We ran DFT-r2SCAN on an O atom (bonded to 3 In and 1 Zn; 3.37 Å from the defect) at interstitial H (charge -1; as a hydroxyl; nearest metals Zn at 2.7 Å, In at 2.8 Å, In at 2.8 Å, In at 2.8 Å and Zn at 2.9 Å) in amorphous In-Ga-Zn-O (In:Ga:Zn = 5:1:3) (remark: such values missed their lab check; a learned potential made the glass; it may ionize in a larger cell; metals trap two of the electrons, and in HSE06 such forms are almost never as stable as charge +1; includes a lasting rearrangement of the glass) and found that its ¹⁷O quadrupolar coupling constant C_Q is 2.84 MHz and its quadrupolar asymmetry is 0.73.
We ran DFT-r2SCAN on an O atom (bonded to 1 Ga and 2 Zn; 2.64 Å from the defect) at interstitial H (charge -1; as H on metal; nearest metals Zn at 1.6 Å, Zn at 1.8 Å, Zn at 2.6 Å, Ga at 2.9 Å and Zn at 3.2 Å) in a-Ga-Zn-O (cation ratio Ga:Zn = 1:5) (remark: not checked against measurements; a learned potential made the glass; usually not the lowest form at this charge; without the cell's charged background, about 0.2 eV higher per unit of positive charge; with the core hole its sign may differ) and found that its O 1s binding energy shift in the initial-state approximation, relative to the O mean in the pristine film is -0.58 eV and its initial-state O 1s core-level binding energy shift relative to the same atom in the defect-free structure is -0.21 eV.
When a C atom (in C2H5Zn; bonded to 2 H, C and Zn) of the adsorbed product of the step N-H* + ZnEt2 → N-ZnEt* + C2H6 on β-Si3N4(0001) (6.0 NH2/nm², 6.0 NH/nm²) (adsorbate coverage of 0.67 per nm²) is calculated with r²SCAN ΔSCF on r²SCAN+rVV10 geometries (remark: its lab check passed, but had no case like this; the product may have lower forms), the binding energy Eb of the carbon 1s level with respect to the vacuum level of the surface without adsorbates (calibrated to one measured line) is 287.45 eV.
When Pt [Fm-3m] (under (111)[-1-12] shear, all other stress components relaxed) is calculated with RPBE (remark: sensitive to the electronic smearing; past the first instability in r2SCAN), the shear force per unit deformed area at 7% shear strain is 3.07 GPa, the shear force per unit deformed area at 10.5% shear strain is 3.81 GPa, the shear force per unit deformed area at 14% shear strain is 4.26 GPa, the shear force per unit deformed area at 16.2% shear strain is 4.35 GPa, the shear force per unit deformed area at 17.5% shear strain is 4.31 GPa and the shear force per unit deformed area at 19.2% shear strain is 4.18 GPa.
When N incorporated on the Sb sublattice in zinc-blende AlSb is calculated with r²SCAN+rVV10 with HSE06 band edges (remark: unreliable, as a larger cell changes the relaxation energy greatly), the mean phonon energy of the q → q + 1 hole-capture transition with q = -1 is 32 meV.
We ran DD-PBE0 on HSE06 geometries on an Al-site vacancy in θ-Al2O3 [C2/m] (charge 0, spin 3/2, on the Al site with 4 O at a mean 1.77 Å, about C2 symmetry, nucleus: O with 3 Al at 1.75 to 1.85 Å, 2.7 Å from the atom with the most spin, mean of 2 alike) (remark: the ground state is unsure) and found that its isotropic hyperfine parameter a for ¹⁷O is -1.68 MHz, its ¹⁷O dipolar hyperfine coupling T (A∥ = a_iso + 2T) is -1.05 MHz, its ¹⁷O CQ is 3.72 MHz and its Voronoi atomic spin population ρ is 0.017 electrons.
When Sc on Ti's site at the coherent twin boundary through the cations on (111) in TiN [Fm-3m] is calculated with RPBE on r²SCAN geometries (remark: not checked against measurements), the segregation energy at the site closest to the fault plane (negative = bound) is 0.116 eV and the segregation energy at the lowest-energy site near the fault (negative = bound) is -0.041 eV.
When N2O* → N2* + O* on Ru(0001) precovered with 7.9 CO/nm² (cell cross-section 1.02 nm^2) is calculated with harmonic transition-state theory on r²SCAN+rVV10//rev-vdW-DF2 (remark: the same calculation in rev-vdW-DF2 missed its lab check on clean surfaces' barriers), the base-10 logarithm of the forward reaction rate constant in s⁻¹ at 200 °C is 9.3, the base-10 logarithm of the forward reaction rate constant in s⁻¹ at 300 °C is 10.0, the base-10 logarithm of the forward reaction rate constant in s⁻¹ at 400 °C is 10.5, the log10 of the site-normalized backward rate constant in s⁻¹ at unit coverages, 300 °C is -14.6 and the log10 of the reactive uptake coefficient at 300 °C, excluding site blocking by the layer is 0.0.
When the reaction ring-C6* → chain-C6* on Si-terminated TaSi2(10-12) (chain-C6: a chain of bare carbon atoms, ring-C6: a ring of bare carbon atoms) is calculated with RPBE//rev-vdW-DF2 (remark: not checked against measurements; the surface itself rearranges), the reaction energy for separately adsorbed reactants and products is -0.96 eV.
We ran CCSD(T)//ωB97X-D3(BJ) on gaseous ZrCl3I (name: trichloroiodozirconium) and found that its IE_v is 10.22 eV.
We ran transition-state theory on rev-vdW-DF2//r²SCAN+rVV10 on tris(acetylacetonato)iridium adsorbed on a full inhibitor layer of (dimethylamino)trimethylsilane (bound by SiMe3(NMe2) + H* → SiC3H9* + C2H7N; 2.8 per nm²) on amorphous SiO2 with 4.1 OH/nm² (in-plane cell area 1.45 nm², pressure of the gas 10 Pa) (remark: not checked against measurements; crowded by its periodic images; one patch of a glass that a learned potential made; the slab has a lower form; with estimated vibrations) and found that its log10 θeq of the intact molecule at 250 °C, neglecting reactions is -8.4.
We ran rev-vdW-DF2 on SiH3OC(CH3)(CHC(CH3)(O))* → acac* + SiH3* on Cu(111) (acac: acetylacetonate) (remark: this method missed its lab check; it probably has a faster way to split) and found that its transition-state energy referenced to the vapor-phase reactant is -0.18 eV.
When the reaction O(surface) + 2 HF(g) → 2 F(surface) + H2O(g) on rearranged form of fluorinated rutile TiO2(110), with terminal F and bridging F, after replacing 1.7 O per nm² by 2 F each (1.15 nm^2 surface supercell) is calculated with rev-vdW-DF2//r²SCAN+rVV10 (remark: not checked against measurements; a rebuilt layer, which a real surface needn't reach; sensitive to the slab's thickness), the mean differential reaction energy over the range from zero to this coverage is -0.96 eV and the mean ΔE_rxn from 0.9 nm⁻² up to this coverage is -0.92 eV.
When an In atom (bonded to 5 O; 2.78 Å from the defect) at interstitial H (charge -1; as a hydroxyl; nearest metals In at 2.6 Å, Ga at 2.7 Å, In at 2.8 Å, In at 2.9 Å and In at 2.9 Å) in amorphous In-Ga-Zn-O (In:Ga:Zn = 2:2:1) is calculated with HSE06 on r²SCAN geometries (remark: such values missed their lab check, which had only other elements; a learned potential made the glass; the structure isn't a minimum in HSE06; metals trap two of the electrons, and in HSE06 such forms are almost never as stable as charge +1; includes a lasting rearrangement of the glass), the quadrupole coupling constant C_Q of ¹¹⁵In is 283 MHz.
When the O atom (of those within 4 Å) whose 1s level changes most at an O vacancy (charge 0) in a-In-Ga-O (cation ratio In:Ga = 3:1) is calculated with LAK with a full core hole on r²SCAN geometries (remark: such values missed their lab check; a learned potential made the glass; some sites may ionize in a larger cell; some sites aren't minima in HSE06; some sites include a lasting rearrangement of the glass), the site-averaged O K-edge XANES centroid (14 sites, range 528–548 eV, broadening 1 eV, aligned to the experimental ZnO peak) is 538.37 eV, the O K-edge absorption centroid (528–548 eV, 1 eV broadening, calibrated to the measured ZnO peak, minimum over 14 sites) is 537.62 eV, the maximum over 14 sites of the intensity-weighted mean energy of the O K-edge absorption in the 528–548 eV range, with 1 eV broadening and calibration to the measured ZnO peak is 539.16 eV, the O K-edge centroid scatter (1σ, 14 sites) is 0.44 eV, the normalized first moment of the O K-edge XAS (528 to 548 eV, 1 eV broadening, aligned to the measured ZnO peak), averaged across the 5 sites with bonds to 2 In and 1 Ga is 538.51 eV and the site-averaged O K-edge XANES centroid for O coordinated by 3 In (4 sites, range 528–548 eV, broadening 1 eV, aligned to the experimental ZnO peak) is 538.18 eV.
When Pt_3 on clean monoclinic HfO2(-111) (lowest-energy structure found, unreacted with the surface) is calculated with rev-vdW-DF2 (remark: the same calculation in r2SCAN+rVV10 missed its lab check; rests on an intact structure that is metastable against reacting with the surface), the −E_form per atom of the adsorbed cluster, relative to isolated adatoms (positive = stable) is 1.07 eV and the energy to remove one atom from the cluster as an isolated adatom is 2.08 eV.
We ran transition-state theory on optB88-vdW//r²SCAN+rVV10 (no better than guessing on published processes) on the initial uptake of MoCl5 after the inhibitor HCOOH (100 Pa; a full layer wherever it stays) on bare Mo(110) versus amorphous Si3N4 with 4.3 NH2 and 4.3 NH per nm² (10 Pa precursor partial pressure) (remark: r2SCAN+rVV10 missed its lab check on sticking probabilities; first steps on ideal surfaces, not a film's selectivity; one patch of a glass that a learned potential made; the limits are for a further step that takes 1 s or no time; the slab has a lower form; this approach missed its lab check on selectivity; uptake on Si3N4 may be too low) and found that its lower bound on the orders of magnitude by which uptake is faster on Mo(110) than on Si3N4 at 250 °C is -6.0 and its upper bound for the uptake rate on Mo(110) relative to that on Si3N4, as log10, at 250 °C is 4.7.
We ran ωB97M-V/C-PCM//B3LYP-D4 on the aqueous oxidation of the Ge-Si bond of GeH-Si at a corner of a ten-atom cage cut from silicon and capped with H, as on a (111) face, with Si elsewhere (a cluster model of SiGe) by H2O2 (+3 explicit H2O, 1 M etchant, 1-step oxidation, alternative to the lowest route found) (remark: this method missed its lab check; ωB97M-V's barriers for Ge and SiGe are far above those from measured etch rates) and found that its activation free energy at 25 °C (largest rise from the reactants or any earlier minimum) is 147.7 kJ mol⁻¹.
We ran DFT-HSE06 on As on Si's site next to a vacancy of Si in diamond cubic Si [Fd-3m] (charge 0, spin 1/2, about Cs symmetry, nucleus: Si with 4 Si at 2.36 Å, 5.92 Å from the atom with the most spin, mean of 2 alike) and found that its Voronoi atomic spin population ρ is 0.015 electrons, its site-projected net spin of s character (PAW sphere) is 0.001 electrons and its local p-channel spin population (PAW-sphere projection) is 0.005 electrons.
When a surface Co atom (bonded to H and 9 Co; level with the adsorbate-free surface's top heavy atom; one of 6 alike) beside reacted AsH3 (split into As (on Co) and 3 × H (on Co)) on bare Co(0001) (coverage 1.19 per nm²) is calculated with r²SCAN ΔSCF on r²SCAN+rVV10 geometries (remark: its lab check passed, but had no case like this; its calibration, in a metal, may not carry over; other products may be lower; about the mean of a spin-split line), the Co 2p3/2 core-level binding energy relative to EF (calibrated against one experimental peak) is 778.38 eV.
We ran r²SCAN-D4//ωB97X-D3(BJ) on the gas-phase dissociation Ir(CO)(PMe3) → Ir(CO) + PMe3 (remark: not checked against measurements) and found that its D_0 is 2.41 eV.
When an O atom (bonded to 3 Ga; to 4 Ga without the defect; 3.00 Å from the defect) at an O vacancy (charge 0; the missing O was bonded to 3 Ga; nearest metals Ga at 1.6 Å, Ga at 1.6 Å, Ga at 3.0 Å, Ga at 3.1 Å and Ga at 3.8 Å) in Ga2O3 with an amorphous structure is calculated with HSE06 on r²SCAN geometries (remark: such values missed their lab check; a learned potential made the glass), the ¹⁷O quadrupolar coupling constant C_Q is 5.37 MHz.
We ran r²SCAN + a Boltzmann size-effect model on LaCu2 [P6/mmm] (J ∥ [0001] on (10-10), single crystal, Fuchs-Sondheimer-type diffuse surfaces with p = 0) (remark: not checked against measurements; its bulk resistivity comes from a calculation that missed its lab check) and found that its square-wire resistivity at 295 K and 5 nm linewidth is 48.5 μΩ-cm, its square-wire resistivity at 295 K and 10 nm linewidth is 38.1 μΩ-cm and its square-wire resistivity at 295 K and 20 nm linewidth is 32.5 μΩ-cm.
We ran DFT-r2SCAN on an O atom (bonded to 2 Ga and 1 Zn at 1.83 to 1.97 Å) in amorphous InGaZnO4 with a low mass density of 5.53 g cm⁻³ (quenched sample no. 2, free of defects) (remark: such values missed their lab check; a learned potential made the glass) and found that its ¹⁷O quadrupolar coupling constant C_Q is 5.59 MHz and its quadrupolar asymmetry is 0.36.
We ran CCSD(T)//ωB97X-D3(BJ) on the gas-phase ion-pair formation e⁻ + Si(O)HMe → SiHMe⁺ + O⁻ + e⁻ (remark: not checked against measurements) and found that its thermodynamic energy threshold E_thr at 0 K is 13.42 eV.
We ran LAK on r²SCAN geometries on an O atom (bonded to 2 In, 1 Ga and 1 Zn; 3.33 Å from the defect) at an O vacancy (charge 0; the missing O was bonded to 3 In and 1 Ga; nearest metals In at 1.4 Å, Ga at 2.1 Å, In at 2.3 Å, In at 2.6 Å and Zn at 3.3 Å) in amorphous In-Ga-Zn oxide (In:Ga:Zn = 3:2:1) (remark: such values missed their lab check; a learned potential made the glass; it may ionize in a larger cell) and found that its ¹⁷O quadrupolar coupling constant C_Q is -2.67 MHz.
When the gas-phase ion-pair formation e⁻ + hmds → (CH3)2SiNSi(CH3)3⁺ + CH3⁻ + e⁻ (parent molecule: bis(trimethylsilyl)aminyl radical) is calculated with PBE0-D3(BJ)//ωB97X-D3(BJ) (remark: not checked against measurements), the thermodynamic energy threshold E_thr at 0 K is 9.33 eV.
When monoclinic (P21/c) ZrO2 with Ca on 3.12% of the cation sites and compensating vacancies on 1.56% of the O sites (clamped to the polar phase's (001) plane at +3% biaxial strain, in its own lowest orientation, one quasi-random Zr31CaO63 cell) is calculated with DFT-PBEsol (remark: not checked against measurements), the shortest cell edge in the pseudocubic setting is 5.116 Å, the median of the three pseudocubic lattice parameters is 5.206 Å and the longest cell edge in the pseudocubic setting is 5.417 Å.
When B incorporated on the Te sublattice in rhombohedral Sb2Te3 (6c site, 3-fold coordinated by antimony, average site–Sb distance 3.00 Å) is calculated with r²SCAN+rVV10 (remark: this charge state isn't settled), the closest boron–tellurium distance, charge state +1 is 2.27 Å, the Δr(B) from the lattice site, q = +1 is 2.05 Å, the closest boron–antimony distance, charge state -2 is 2.26 Å, the Δr(B) from the lattice site, q = -2 is 0.64 Å, the closest boron–antimony distance, charge state -3 is 2.21 Å and the Δr(B) from the lattice site, q = -3 is 0.59 Å.
We ran r²SCAN on HSE06 geometries on Sb incorporated on the Zn sublattice in zincite (ZnO) (charge +2, spin 1/2, about C3v symmetry, nucleus: Zn with 4 O at 1.96 to 2.05 Å, 5.16 Å from the atom with the most spin) (remark: this charge is never the stable one; the isotropic part lacks core polarization) and found that its isotropic part of the zinc-67 hyperfine coupling is 2.46 MHz and its b(⁶⁷Zn) (hyperfine convention A∥ = a + 2b) is 0.30 MHz.
We ran r²SCAN+rVV10 on the reaction PH3(g) + H* → PH2* + H2(g) (exchange with a surface group; the two bonds swap partners) at a surface Ge atom next to Si on H-covered Si(001)-2×1 (periodic surface cell, 2.36 nm²) and found that its TS distance between the P and Ge atoms that become bonded is 2.78 Å, its d(H–H) at the TS (bond formed) is 0.98 Å, its R(P-H) in the transition-state geometry, bond broken is 1.69 Å, its R(Ge-H) in the transition-state geometry, bond broken is 1.88 Å and its lower bound on the imaginary frequency of the transition state is 1129 cm⁻¹.
When t-ZrO2 (P42/nmc) (in-plane lattice fixed to the polar phase's (011) plane at -1% biaxial strain, most stable orientation of this phase) is calculated with r²SCAN+rVV10, the ⟨Z*⟩ of Zr is 5.45 e and the ⟨Z*⟩ of O is -2.72 e.